DFT results

[DFT-LDA] Sn3Si3Ge2 in Cm: enthalpy of formation = 0.13 eV/atom
[DFT (PBEsol)] cubic CuOSc3 in Pm-3m: enthalpy of formation = -1.33 eV/atom
[DFT (r2SCAN)] rhombohedral InSe3Y in R3c: enthalpy of formation = -1.38 eV/atom
[hybrid DFT (HSE06)] rhombohedral In2N5Sc2Y in R3m (remark: doubtful: it includes the strain energy of another functional's geometry): enthalpy of formation = -1.10 eV/atom
[RPA@r2SCAN] orthorhombic F2HLi3 in Immm: enthalpy of formation = -2.25 eV/atom
[LAK] orthorhombic CaO6Pb2Pt in Cmmm (remark: doubtful: it includes the strain energy of another functional's geometry): enthalpy of formation = -1.55 eV/atom
[DFT-LDA] hexagonal Al2In3Ta3 in P-62m: enthalpy of formation = 0.09 eV/atom
[DFT-LDA] trigonal As2H2O6Zr in P-3: enthalpy of formation = -1.78 eV/atom
[BEEF-vdW] tetragonal ordered SnS0.5Se0.5 in I41/amd: enthalpy of formation = -0.46 eV/atom
[DFT (PBEsol)] monoclinic BeLiN in P21/c: enthalpy of formation = -0.95 eV/atom
[RPA@r2SCAN] cubic AgAlPtW in F-43m: enthalpy of formation = 0.26 eV/atom
[r2SCAN+D3(BJ)-ATM] tetragonal Cu2S4SiSr in I-42m: enthalpy of formation = -1.10 eV/atom
[WC] orthorhombic Au4BaLaPd6 in Immm: enthalpy of formation = -0.54 eV/atom
[WC] trigonal CdCl2H2O2Pb in P3m1: enthalpy of formation = -1.26 eV/atom
[DFT (PBEsol)] tetragonal CaCoGe2Ru in I-4m2: enthalpy of formation = -0.51 eV/atom
[hybrid DFT (HSE06)] Zr4GeC2As in P-6m2: enthalpy of formation = -1.05 eV/atom